{"compound": "chalcopyrite GaCuTe2", "space_group": "I-42d", "system": "temperature: 300, mass of: Ga, mass: 27.0", "method": "Boltzmann equation in r2SCAN, with Ga's mass set to 27", "share of the lattice thermal conductivity that is tunnelling between modes at 300 K by the Boltzmann equation in r2SCAN, with one element's mass changed [%]": 1.22, "share of the heat-carrying phonons' scattering that is by four-phonon collisions at 300 K by the Boltzmann equation in r2SCAN, with one element's mass changed [%]": 15.4, "free path beyond which half of the heat is carried at 300 K by the Boltzmann equation in r2SCAN, with one element's mass changed [nm]": 146.8, "lattice thermal conductivity along a at 300 K by the Boltzmann equation in r2SCAN, with one element's mass changed [W/(m K)]": 11.06, "lattice thermal conductivity along b at 300 K by the Boltzmann equation in r2SCAN, with one element's mass changed [W/(m K)]": 11.06, "lattice thermal conductivity along c at 300 K by the Boltzmann equation in r2SCAN, with one element's mass changed [W/(m K)]": 10.49}
{"compound": "LiNbO3-type SnMgO3", "system": "temperature: 300, mass of: Mg, mass: 65.4", "method": "Boltzmann equation in r2SCAN, with Mg's mass set to 65.4", "share of the lattice thermal conductivity that is tunnelling between modes at 300 K by the Boltzmann equation in r2SCAN, with one element's mass changed [%]": 2.00, "share of the heat-carrying phonons' scattering that is by four-phonon collisions at 300 K by the Boltzmann equation in r2SCAN, with one element's mass changed [%]": 3.0, "free path beyond which half of the heat is carried at 300 K by the Boltzmann equation in r2SCAN, with one element's mass changed [nm]": 118.3, "lattice thermal conductivity along a at 300 K by the Boltzmann equation in r2SCAN, with one element's mass changed [W/(m K)]": 15.31, "lattice thermal conductivity along b at 300 K by the Boltzmann equation in r2SCAN, with one element's mass changed [W/(m K)]": 15.31, "lattice thermal conductivity along c at 300 K by the Boltzmann equation in r2SCAN, with one element's mass changed [W/(m K)]": 18.13}
{"compound": "Ta3NaO8", "space_group": "P21/c", "system": "temperature: 300, mass of: Na, mass: 6.9", "method": "Boltzmann equation in r2SCAN, with Na's mass set to 6.9", "share of the lattice thermal conductivity that is tunnelling between modes at 300 K by the Boltzmann equation in r2SCAN, with one element's mass changed [%]": 12.85, "share of the heat-carrying phonons' scattering that is by four-phonon collisions at 300 K by the Boltzmann equation in r2SCAN, with one element's mass changed [%]": 4.4, "free path beyond which half of the heat is carried at 300 K by the Boltzmann equation in r2SCAN, with one element's mass changed [nm]": 47.6, "lattice thermal conductivity along a at 300 K by the Boltzmann equation in r2SCAN, with one element's mass changed [W/(m K)]": 3.45, "lattice thermal conductivity along b at 300 K by the Boltzmann equation in r2SCAN, with one element's mass changed [W/(m K)]": 5.40, "lattice thermal conductivity along c at 300 K by the Boltzmann equation in r2SCAN, with one element's mass changed [W/(m K)]": 3.11}
{"compound": "WTh3N6", "space_group": "Cmc21", "system": "temperature: 300, mass of: Th, mass: 91.2", "method": "Boltzmann equation in r2SCAN, with Th's mass set to 91.2", "share of the lattice thermal conductivity that is tunnelling between modes at 300 K by the Boltzmann equation in r2SCAN, with one element's mass changed [%]": 6.00, "share of the heat-carrying phonons' scattering that is by four-phonon collisions at 300 K by the Boltzmann equation in r2SCAN, with one element's mass changed [%]": 4.0, "free path beyond which half of the heat is carried at 300 K by the Boltzmann equation in r2SCAN, with one element's mass changed [nm]": 61.5, "lattice thermal conductivity along a at 300 K by the Boltzmann equation in r2SCAN, with one element's mass changed [W/(m K)]": 5.46, "lattice thermal conductivity along b at 300 K by the Boltzmann equation in r2SCAN, with one element's mass changed [W/(m K)]": 4.06, "lattice thermal conductivity along c at 300 K by the Boltzmann equation in r2SCAN, with one element's mass changed [W/(m K)]": 6.63}